With optB88-vdW//rev-vdW-DF2, we obtain for CO adlayer on the Si-terminated NbSi2 (10-12) facet (A = 1.53 nm²) (remark: not checked against measurements) a mean adsorption energy per adsorbate (negative if bound) (9.8 per nm²) of -0.92 eV and a mean adsorption energy per adsorbate (negative if bound) (11.7 per nm²) of -0.79 eV. With r2SCAN+rVV10, we obtain for tetrakis(dimethylamido)hafnium adsorbed on a full inhibitor layer of (dimethylamino)trimethylsilane (bound by SiMe3(NMe2) → SiC5H14N* + ½ H2; 2.0 per nm²), less one molecule per cell, on bare Mo(110) (1.54 nm² cell) a shortest distance from the molecule's Hf to the surface's Mo of 2.94 Å, a height of the precursor's Hf above the undisturbed layer's top heavy atom of -2.1 Å and a net Bader charge of the adsorbed molecule of -0.44 e. Calculations on a (201) slab of platinum silicide (PtSi) in Pnma (outer planes as cut: Pt/Si/Pt/Si at depths of 0.0/0.1/0.3/0.6 Å, axes: 5.7 × 3.6 × 6.0 Å) with rev-vdW-DF2 (remark: not checked against measurements) yield a surface energy of 1.52 J/m2. Calculations on a single gas-phase pair of neutral Cu and Ga atoms (Φ = V/VC, with VC the bare-nucleus Coulomb repulsion, lowest electronic state found) with scalar-relativistic r2SCAN (remark: not checked against measurements) yield a screening function (0.6 Å apart) of 0.0357, a screening function (0.7 Å apart) of 0.0244, a screening function (0.8 Å apart) of 0.0165, a screening function (0.9 Å apart) of 0.0113, a screening function (1 Å apart) of 0.00750 and a screening function (1.1 Å apart) of 0.00495. Calculations on a Ga atom (bonded to 4 O; 3.09 Å from the defect) at interstitial H (charge +1; as a hydroxyl; nearest metals Zn at 2.3 Å, Ga at 2.4 Å, Zn at 2.8 Å, In at 3.0 Å and Ga at 3.1 Å) in amorphous form of InGaZnO4 with HSE06 on r2SCAN geometries (remark: such values missed their lab check; a learned potential made the glass; the structure isn't a minimum in HSE06; includes a lasting rearrangement of the glass) yield a quadrupole coupling C_Q of ⁷¹Ga of -5.8 MHz. With PBEsol on r2SCAN+rVV10 geometries, we obtain for (Dy, F) co-doped anatase TiO2 (1 Dy_Ti + 1 F_O in 8 f.u.) (lowest-energy ordering found, mechanically free, monoclinic Cm, ideal anatase axes chosen so that a ≤ b) (remark: not checked against measurements; the anatase cell is probably only metastable) a mean Born effective charge of Ti along a of 6.06 e, a mean Born effective charge of Ti along b of 6.46 e, a mean Born effective charge of Ti along c of 5.54 e, a mean Born effective charge of Dy along a of 3.54 e, a mean Born effective charge of Dy along b of 4.28 e and a mean Born effective charge of Dy along c of 4.32 e. Calculations on the reaction MoO2Br2 → MoO2Br2* (between the inhibitors) at a full inhibitor layer of aniline (bound by aniline → C6H6N* + ½ H2; 4.5 per nm²) on clean (100)-oriented TiN surface (1.78 nm² surface unit cell, gas-phase pressure of 10 Pa) with transition-state theory on optB88-vdW//r2SCAN+rVV10 (remark: not checked against measurements; from a constrained structure, not a true saddle; its electronic state is in doubt; the top may be a constrained point on the way into the layer; with estimated vibrations) yield a Arrhenius activation energy of the reaction from the adsorbed state (400 °C) of 0.91 eV and a log10 of the rate constant of the reaction from the adsorbed state in s⁻¹ (400 °C) of 5.3. With r2SCAN, we obtain for the Σ3 (112) symmetric tilt grain boundary about the [1-10] axis in CsCl-type RuAl, with an interstitial O (solute concentration per unit boundary area: 1.15 nm⁻²) a shortest O-Al distance of 1.80 Å, a shortest O-Ru distance of 2.21 Å, a Bader charge of the O solute of -1.51 e and an expansion normal to the boundary, relative to the clean one of 0.05 Å. With r2SCAN-D4//ωB97X-D3(BJ), we obtain for dissociative electron attachment to gas-phase HCOOH yielding O2CH⁻ + H (parent molecule: formic acid) (remark: not checked against measurements) a thermochemical threshold energy at 0 K of 1.18 eV. With r2SCAN, we obtain for an interstitial H atom (H_i) in Nb in Im-3m (energetically preferred site, H with 4 neighboring Nb) a shortest H-Nb distance of 1.93 Å and a distance of H from the nearest ideal Nb site of 1.86 Å. Calculations on a slab model of the orthorhombic Pbcn Hf0.5Zr0.5O2 (010) surface (free-standing, 2 cation layers) (bare slab with cations ordered in alternating Hf and Zr planes, Miller indices for a 4.9 × 5.7 × 5.2 Å cell) with one-shot HSE06 on r2SCAN+rVV10 orbitals and geometries (remark: not checked against measurements; it may have no barrier to the lower form; only metastable; the k-mesh can miss a band edge) yield an electron affinity (from the bulk band edge, face with the higher vacuum level) of 0.07 eV and an electron affinity (from the bulk band edge, face with the lower vacuum level) of -0.21 eV. Calculations on one H2O molecule in amorphous hydrogenated carbon (a-C:H) containing 36 at.% hydrogen (C96H54 model) (bottleneck in one glass model, ring made of 17 carbon atoms, centred 1.56 Å from the nearest unperturbed host atom, closest guest–host contact O–H at 1.92 Å, transition-state structure) with r2SCAN+rVV10 (remark: the glass is a bond-switching model; for the intact gas, which may also react with the glass) yield a harmonic wavenumber of the guest with the glass held still (highest mode) of 3720 cm-1, a harmonic wavenumber of the guest with the glass held still (2nd highest mode) of 3590 cm-1, a harmonic wavenumber of the guest with the glass held still (3rd highest mode) of 1640 cm-1, a harmonic wavenumber of the guest with the glass held still (4th highest mode) of 640 cm-1, a harmonic wavenumber of the guest with the glass held still (5th highest mode) of 380 cm-1 and a harmonic wavenumber of the guest with the glass held still (6th highest mode) of 360 cm-1. Calculations on an O atom (bonded to 3 Ga; 2.42 Å from the defect) at an O vacancy holding one H (charge +1; as H on metal; the missing O was bonded to 3 Ga; nearest metals Ga at 1.8 Å, Ga at 2.0 Å, Ga at 2.9 Å, Ga at 3.0 Å and Ga at 3.4 Å) in amorphous form of Ga2O3 with HSE06 on r2SCAN geometries (remark: such values missed their lab check; a learned potential made the glass) yield a quadrupole coupling C_Q of ¹⁷O of 5.58 MHz. With CCSD(T)//ωB97X-D3(BJ), we obtain for gas-phase IrO2H2 fragmenting into Ir(O)H2 and atomic oxygen (remark: not checked against measurements; some of this molecule's thresholds have a large triples correction) a bond dissociation energy at 0 K of 4.89 eV. Calculations on the gas-phase dissociation SnF2Cl2⁺ → SnFCl2⁺ + F with ωB97M-V//ωB97X-D3(BJ) (remark: not checked against measurements) yield a dissociation energy at 0 K of 1.67 eV. Calculations on a lone Co ad-atom on Ir(100) with transition-state theory on r2SCAN+rVV10 (remark: this method missed its lab check on barriers) yield a rate per path of hopping in the easiest direction (25 °C) of 0.0015 s⁻¹, a rate per path of hopping in the easiest direction (100 °C) of 1.9 s⁻¹, a rate per path of hopping in the easiest direction (250 °C) of 7100 s⁻¹ and a rate per path of hopping in the easiest direction (400 °C) of 660000 s⁻¹.